Simulation summary

Pt impurity at the Sigma 3 (111) symmetric tilt boundary about [1-10] in bcc Mo, A = 0.69 nm² per solute by DFT-r2SCAN (remark: only its sign was checked against measurements) => Rice-Wang change in the work of separation per solute atom (negative if embrittling) (solute at its most stable site on either fracture surface) 0.11 eV, change in the work of separation per area (solute at its most stable site on either fracture surface) 0.03 J/m²
F-doped Σ11 (332)[1-10] symmetric tilt grain boundary in fcc Cu, A = 1.20 nm² per solute by DFT-r2SCAN (remark: only its sign was checked against measurements) => Rice-Wang change in the work of separation per solute atom (negative if embrittling) (solute at its most stable site on either fracture surface) -1.92 eV, change in the work of separation per area (solute at its most stable site on either fracture surface) -0.26 J/m²